Simulation summary

| compound | symmetry | system | observed | functional | remark | result |
|---|---|---|---|---|---|---|
| monoclinic Ca₅MgTe₅S | Cm | - | - | DFT-PBEsol | - | volume per atom 28.9 Å^3/atom |
| Rh2NiAl4 | R-3m | (0001) surface, 13.3 Å film | - | HISS | doubtful: it includes the strain energy of another functional's geometry | specific surface energy 1.66 J/m^2 |
| MnGa2O4 | Fd-3m | - | ordered moment = 3.6 μB (spinel, for Mn, Mn2+ on tetrahedral A sites, neutron diffraction) | DFT-PBEsol | not the ground state | highest spin moment of any atom 4.371 μ_B |
| hexagonal Ti₃Rh₂In₃ | P6̄2m | neutral rhodium antisite on the titanium site (Rh_Ti), 24-atom supercell, referenced to the pure elements | - | optPBE-vdW | doubtful: it includes the strain energy of another functional's geometry | formation energy E_f 0.85 eV |
| RhKCs2F6 | Fm-3m, No. 225 | Rb on the K site, on 1 of 4 sublattice sites | - | PET-OMat-S (machine-learned potential) | - | substitution energy E_sub 0.26 eV |
| monoclinic Ag₃In₅Sn | Cm | neutral silver antisite on the indium site (Ag_In) (site 3 of 5), 27-atom supercell, referenced to the pure elements | - | DFT-r2SCAN | - | formation energy E_f 0.05 eV |
| black phosphorus | - | substitutional bromine (Br_P), site fraction 1/24 | - | DFT (LDA) | doubtful: it includes the strain energy of another functional's geometry | substitution energy E_sub 1.58 eV |
| tetragonal CsIF | I4/mmm | - | - | PBEsol+D3 | - | θ_D from elastic constants 120.4 K |